r2SCAN + Boltzmann transport with electron-phonon scattering run on B2 ScRh (#221) (remark: this method missed its lab check on Hall coefficients for a constant mean free path; may not be converged) finished: normal Hall coefficient at 295 K (low field, negative for n-type conduction) = 1.67 ×10⁻¹⁰ m³/C, 295 K carrier Hall mobility (phonon scattering only) = 46 cm²/(V s)
r2SCAN + SOC + Boltzmann transport with a constant relaxation time run on BaMg4Ge3 (#123), relaxed using the r2SCAN functional (remark: the same calculation in r2SCAN missed its lab check on Hall coefficients for a constant mean free path; its Fermi surface is small, so slight doping could change this greatly; the mean Hall coefficient's sign depends on the scattering that is assumed) finished: ordinary Hall coefficient R_0 at 295 K in a weak field parallel to a (negative for electron-like carriers) = -59.5 ×10⁻¹⁰ m³/C, low-field ordinary Hall coeff. (295 K, B ∥ c, n-type negative) = -118 ×10⁻¹⁰ m³/C, ordinary R_H at 295 K (low-field limit, directional average, negative if electron-like) = -78.9 ×10⁻¹⁰ m³/C
PBEsol + Boltzmann transport with a constant relaxation time run on LaPdSn (Pnma), r2SCAN structure, axes b < a < c (remark: the same calculation in r2SCAN missed its lab check on Hall coefficients for a constant mean free path) finished: ordinary Hall coefficient R_0 at 295 K in a weak field parallel to a (negative for electron-like carriers) = 4.24 ×10⁻¹⁰ m³/C, initial slope dρ_H/dB of the ordinary Hall resistivity for B ∥ b at 295 K (negative if electron-like) = -0.719 ×10⁻¹⁰ m³/C, low-field ordinary Hall coeff. (295 K, B ∥ c, n-type negative) = 5.73 ×10⁻¹⁰ m³/C, ordinary R_H at 295 K (low-field limit, directional average, negative if electron-like) = 3.08 ×10⁻¹⁰ m³/C
HSE06 + Boltzmann transport with a constant mean free path run on LiRuSn4 (#140), relaxed using the r2SCAN functional (remark: the same calculation in r2SCAN missed its lab check; so anisotropic that a polycrystal's value can lie far from the mean) finished: ordinary Hall coefficient R_0 at 295 K in a weak field parallel to a (negative for electron-like carriers) = 6.59 ×10⁻¹⁰ m³/C, low-field ordinary Hall coeff. (295 K, B ∥ c, n-type negative) = 16.6 ×10⁻¹⁰ m³/C, ordinary R_H at 295 K (low-field limit, directional average, negative if electron-like) = 9.94 ×10⁻¹⁰ m³/C